YOBr on SbI3 was studied in r²SCAN+rVV10 with HSE06 band edges, where its CBM of YOBr relative to SbI₃ equals 1.88 eV.
Within r²SCAN+rVV10, Fm-3m Ni(110) on P63mc CdS(11-20) (remark: this method failed a lab check: work of separation) is found to have a work of separation of 1.96 J/m^2.
Within r²SCAN+rVV10, CaAgP(10-10) (P-62m)/GaS(0001) (P6₃/mmc) is found to have a work of separation of 0.429 J/m^2 and a shortest film–substrate distance of 2.59 Å.
Within r²SCAN+rVV10 with HSE06 band edges, Fm-3m Ni(111) on Pnma ThS2(001) (remark: this method failed a lab check: a barrier's change between two metals on one substrate) is found to have a φBn of 0.241 eV and a φBp of 1.41 eV.
Within r²SCAN+rVV10 with HSE06 band edges, the Hf(0001)–ML arsenene interface (remark: the sheet didn't stay whole; this method failed a lab check: a barrier's change between two contacts, against spectra) is found to have a φBn of 1.18 eV and a φBp of 0.924 eV.
Fm-3m Pd(111) on R-3m Ca2PI(10-14), fit 4 was studied in r²SCAN+rVV10 with HSE06 band edges (remark: this method failed a lab check: a barrier's change between two metals on one substrate), where its φBn equals 0.968 eV and its φBp equals 1.36 eV.
Within r²SCAN+rVV10, Nb₃Se₄(10-10) (P6₃/m)/TiAlN₂(001) (P4/mmm) [rock salt (100)] is found to have a work of separation of 1.75 J/m^2, a shortest film–substrate distance of 2.26 Å and a work function of Nb₃Se₄ minus that of TiAlN₂ of 1.94 eV.
YCrO₃(100) (Pnma) grown on LaSb₅O₁₂(10-14) (R-3m) was studied in r²SCAN+rVV10 with HSE06 band edges, where its VBM of YCrO₃ relative to LaSb₅O₁₂ equals 1.50 eV and its CBM of YCrO₃ relative to LaSb₅O₁₂ equals 1.23 eV.
Within r²SCAN+rVV10, the interface between Au(111) and HfSiO₄(100) (zircon structure) (remark: this method failed a lab check: a work of adhesion's change between two substrates) is found to have a work of separation of 0.620 J/m^2, a work of adhesion Wad (at most 2γ_metal) of 0.618 J/m^2 and an equilibrium wetting angle θeq of 120 °.
ScGe₂(010) (Cmcm)/FePt(001) (P4/mmm) was studied in r²SCAN+rVV10, where its work of separation equals 4.33 J/m^2, its shortest film–substrate distance equals 2.62 Å and its work function of ScGe₂ minus that of FePt equals 0.599 eV.
the interface between Ir(111) and MgWO₄(010) (wolframite structure) was studied in r²SCAN+rVV10 (remark: this method failed a lab check: a work of adhesion's change between two substrates), where its work of separation equals 0.870 J/m^2, its work of adhesion Wad (at most 2γ_metal) equals 0.871 J/m^2 and its equilibrium wetting angle θeq equals 134 °.
Ag₃Sn(100) (Pmmn)/Nb₂₁S₈(110) (I4/m) was studied in r²SCAN+rVV10, where its work of separation equals 2.96 J/m^2, its shortest film–substrate distance equals 2.79 Å and its work function of Ag₃Sn minus that of Nb₂₁S₈ equals 0.913 eV.